Co4MnSc (space group F-43m) by SevenNet-0 (machine-learned potential) → lowest zone-center optical phonon frequency (negative if imaginary) 107.2 cm-1
MoW3S4Te4 (space group P3m1), -3% biaxial strain in the (0001) plane, other dimensions held by r²SCAN+D3(BJ) → lowest zone-center optical phonon frequency (negative if imaginary) 17.82 cm-1
Cu3Mg5 (space group Cmmm) by PBEsol → lowest zone-center optical phonon frequency (negative if imaginary) 39.22 cm-1
ZnPbSe2 (space group R3m) by r²SCAN+rVV10 → lowest zone-center optical phonon frequency (negative if imaginary) 37.27 cm-1